With r2SCAN meta-GGA, we obtain for Ca5Ir2ICl (No. 140) a net moment of 0.00 μB per atom.
With r2SCAN meta-GGA, we obtain for a neutral vacancy on the Te sublattice (VTe) in BaLaCuTe3 (No. 62) a change of the net moment by a vacancy of 0.00 μB.
Calculations on GdLuScH3O3 (No. 44) with HSE06 hybrid DFT yield a volume of 11.3 Å³ per atom.
With r2SCAN meta-GGA, we obtain for TiMnSb (No. 129) a largest atomic moment of 4.10 μB, a magnetisation of 0.00 T, a size of the spin polarisation at Fermi level of 0.00 % and a lead of parallel spins over the best other order of -61 meV per magnetic atom.